{"formula": "hexagonal Ru", "sg": "P63/mmc, #194", "case": "freestanding 1.17-nm-thick (10-10)-oriented thin film, 10 atomic layers thick, both surfaces Ru-terminated and cut 0.78 Å above the subsurface layer, ordered O overlayer of 8.7 atoms nm⁻² on top, T = 300 K, current in the [0001] direction", "xc": "PBEsol on rescaled r2SCAN geometries", "remark": "not checked against measurements; functionals differ widely on its moments", "ballistic-limit G/W [G₀/nm]": 12.6, "ballistic conductance per unit area [×10¹⁵ S/m²]": 0.838, "per-area ballistic conductance ratio (G/A)/(G/A)_bulk": 0.495, "σ/σ_bulk in the constant relaxation time approximation with τ = τ_bulk": 0.246, "relative contribution of the majority spin channel to the total ballistic conductance [%]": 52, "ballistic conductance ratio G/G_clean (same crystallographic direction)": 0.733}
{"formula": "Rh(C2H4)–acac bond cleavage in Rh(C2H4)(acac)*, leaving Rh(C2H4)* and acac*, on Rh(211)", "case": "acac: acetylacetonate", "xc": "harmonic transition-state theory on RPBE//rev-vdW-DF2", "log10 k_fwd (s⁻¹) at 200 °C": 11.5, "log10 k_fwd (s⁻¹) at 300 °C": 11.8, "log10 k_fwd (s⁻¹) at 400 °C": 12.1, "log10 of the reverse rate constant in s⁻¹ at 300 °C, per site at unit coverages": 4.2}